First-principles data

We ran r²SCAN, of the electrons alone, at long wavelengths on PbLaO$_{2}$Cl (P2$_{1}$/m) and found that its refractive index is 1.978 and its birefringence is 0.114. When KTcO$_{3}$ (Pm-3m) is calculated with GGA-PBEsol, the lowest plasma frequency of any direction is 5.64 eV, the highest plasma frequency of any direction is 5.64 eV, the root-mean-square Fermi velocity is 6.27 10⁵ m/s, the resistivity times mean free path is 9.7 10⁻¹⁶ Ω m², the resistivity times mean free path, along the best axis is 9.7 10⁻¹⁶ Ω m² and the resistivity times mean free path, along the worst axis is 9.7 10⁻¹⁶ Ω m². When KCu$_{4}$AuS$_{2}$ (P4/mmm) is calculated with r²SCAN, the density is 6.24 g/cm³ and the states at Fermi level is 0.105 per eV per atom. When delafossite CuTaN2 (R-3m) is calculated with r²SCAN (remark: without LO-TO splitting), the top optical phonon is 795 cm-1. We ran r²SCAN on CuTlGa$_{3}$ (P4/nmm) and found that its logarithmic mean energy of the phonons that couple in r2SCAN is 7.1 meV, its London penetration depth without defects in r2SCAN is 40 nm, its coherence length without defects in r2SCAN is 141 nm, its spread of the superconducting gap over the Fermi surface in r2SCAN is 31 % and its product of λ and the phonons' mean square energy in r2SCAN is 116 meV². When LaAc4 (P63/mmc) is calculated with r²SCAN+rVV10, the density is 8.08 g/cm³ and the cohesive energy is 3.91 eV/atom. When Cs$_{5}$Ag$_{2}$Cl$_{4}$ (P4/mmm) is calculated with vdW-DF3-opt2, the volume is 33.1 Å³/atom. When RbAgTa2O6 (Fm-3m) is calculated with r²SCAN, the density is 8.48 g/cm³ and the cohesive energy is 6.18 eV/atom.